At the r2SCAN meta-GGA level, La3Y2Rh2 (space group C2/m) shows a formation energy of -0.5 eV/atom.
According to r2SCAN meta-GGA, CsAgCdO2 (space group Cmme) has a formation energy of -0.9 eV/atom.
According to r2SCAN meta-GGA, CaAuInAl (space group Amm2) has a formation energy of -0.6 eV/atom.
At the r2SCAN+rVV10 level, AuIn2Te4 (space group P3m1) shows a formation energy of -0.2 eV/atom.
At the r2SCAN+U level, Ca8Mn6Ti2O23 (space group Pmm2) shows a formation energy of -2.7 eV/atom.
At the r2SCAN meta-GGA level, Hf2ZnSi2 (space group C2/m) shows a formation energy of -0.6 eV/atom.
At the r2SCAN+U level, LiCa3FeO6 (space group R-3c) shows a formation energy of -2.5 eV/atom.
At the r2SCAN meta-GGA level, Cu12Au3Zn (space group P4/mmm) shows a formation energy of 0.0 eV/atom.
According to r2SCAN meta-GGA, K3RuO3 (space group Cmcm) has a formation energy of -1.4 eV/atom.
According to r2SCAN meta-GGA, Ba2Au3Sb (space group Fmmm) has a formation energy of -0.9 eV/atom.
According to r2SCAN+U, KTlPuCl6 (space group Cc) has a formation energy of -1.9 eV/atom.
According to r2SCAN meta-GGA, MnRh6Cu (space group P4/mmm) has a formation energy of -0.1 eV/atom.
At the r2SCAN+rVV10 level, Ag4CuCl8 (space group C2/m) shows a formation energy of -0.6 eV/atom.
According to r2SCAN meta-GGA, La3ScIn2 (space group Cmmm) has a formation energy of -0.4 eV/atom.
At the r2SCAN meta-GGA level, LaNi4Ga8 (space group I4/mmm) shows a formation energy of -0.4 eV/atom.
At the r2SCAN+rVV10 level, CuInTe2 (space group R3m) shows a formation energy of -0.3 eV/atom. Experiment gives CuInTe2 (I-42d) a formation enthalpy of -107.1 kJ/mol.